Simulation summary

Compound; Symmetry; System; Theory; Electronic density of states near the Fermi level (within about 0.4 eV) [states/eV per atom]
Nb3MoS8; Cm, No. 8; (100) plane strained biaxially by +2.4%, remaining dimensions unchanged; PBE; 0.530